{"compound": "Ho2O2Se", "space_group": "P-3m1", "method": "r2SCAN", "frequency of the strongest IR mode [cm^-1]": 361, "absolute infrared intensity of the most intense band [km/mol]": 1895, "total intensity of the IR-active modes [km/mol]": 3406, "highest LO frequency of the IR-active modes [cm^-1]": 564}
{"compound": "cesium hexafluorohafnate", "space_group": "P-3m1", "system": "conduction electrons", "method": "r2SCAN + SOC", "max. power factor/τ (T = 300 K) [×10¹⁰ W/(m K² s)]": 3.6, "max. power factor/τ (T = 600 K) [×10¹⁰ W/(m K² s)]": 7.9, "max. power factor/τ (T = 900 K) [×10¹⁰ W/(m K² s)]": 9.4}
{"compound": "SrAgScS3", "space_group": "P21/m", "method": "r2SCAN", "r.m.s. amplitude of vibration of scandium parallel to the a axis at 298 K [angstrom]": 0.094, "√⟨u_b²⟩ of Sc at 298 K [angstrom]": 0.089, "root-mean-square displacement of scandium along the c axis at 298 K [angstrom]": 0.094, "r.m.s. amplitude of vibration of sulfur parallel to the a axis at 298 K [angstrom]": 0.110, "√⟨u_b²⟩ of S at 298 K [angstrom]": 0.093, "root-mean-square displacement of sulfur along the c axis at 298 K [angstrom]": 0.096}
{"compound": "Zn3GaB6PO12", "space_group": "R3m", "method": "r2SCAN", "remark": "without LO-TO splitting", "maximum zone-center phonon frequency (no LO-TO splitting) [cm^-1]": 1097}
{"compound": "BTe", "space_group": "R-3m", "method": "r2SCAN+rVV10 and r2SCAN", "electron Fröhlich coupling constant": 0.011, "electron polaron stabilization energy [meV]": 0.65, "polaron effective mass m*p (electron) [m0]": 0.28, "hole Fröhlich parameter αh": 0.016, "polaronic binding energy of a hole [meV]": 1.0, "polaron-renormalised hole mass [m0]": 0.55}
{"compound": "K3Gd(BH4)6", "space_group": "P2_1/c", "method": "r2SCAN", "formation energy per atom [eV/atom]": -0.4}
{"compound": "GdY3V4O16", "space_group": "C222", "system": "at T = 300 K", "method": "r2SCAN", "cubic-to-harmonic force ratio in percent at classical thermal displacements": 13, "percentage contribution of four-phonon processes to the scattering of heat-carrying phonons": 7, "off-diagonal contribution to lattice thermal conductivity in percent": 9}
{"compound": "Ca2AgScTe4", "space_group": "P2/m", "system": "valence-band holes", "method": "HSE06 + SOC", "Seebeck coefficient S at T = 300 K and doping concentration 1e+18 cm⁻³ [uV/K]": 424, "Seebeck coefficient S at T = 300 K and doping concentration 1e+19 cm⁻³ [uV/K]": 232, "Seebeck coefficient S at T = 300 K and doping concentration 1e+20 cm⁻³ [uV/K]": 84, "Seebeck coefficient S at T = 300 K and doping concentration 1e+21 cm⁻³ [uV/K]": 34}